Simulation summary

Task: estimate the transition-state theory on HSE06-D3(BJ)//r²SCAN+rVV10 result for the reaction [C4H9O3P]H* + Hf(NMe2)4 → [C4H9O3P]Hf(NMe2)3* + HNMe2 (Hf(NMe2)4 = tetrakis(dimethylamido)hafnium) at a full inhibitor layer of butylphosphonic acid (bound by BuPO3H2 + OH* → PC4H10O3* + H2O; 3.4 per nm²) on OH-terminated amorphous SiO2 (4.1 OH nm⁻²) (1.45 nm² cell, gas at 10 Pa) (remark: not checked against measurements; from a constrained structure, not a true saddle; one patch of a glass that a learned potential made; the slab has a lower form; the top may be a constrained point on the way into the layer; with estimated vibrations).
Answer: Ea(from adsorbed state, 250 °C) in the Arrhenius rate law 0.36 eV, lg(k/s⁻¹) for the reaction starting from the adsorbed state, 250 °C 6.8 and log10 of the reactive sticking coefficient at 250 °C -6.5